cristobalite-like GeSe2 (space group I-42d), (110) surface, 12.2 Å film by DFT-PBEsol -> calculated Eg 1.42 eV [measured: bulk GeSe2 (amorphous): optical gap = 2.24 eV (298 K, approximate)]